r2SCAN run on orthorhombic Mg3PtZn in Pmmn finished: states at the Fermi level per eV per atom of its element (Pt 5d) = 0.18, states at the Fermi level per eV per atom of its element (Zn 3d) = 0.008
r2SCAN run on Cu4Zn4Al in I4/mmm finished: states at the Fermi level per eV per atom of its element (Cu 3d) = 0.068, states at the Fermi level per eV per atom of its element (Zn 3d) = 0.007, states at the Fermi level per eV per atom of its element (Al 3p) = 0.41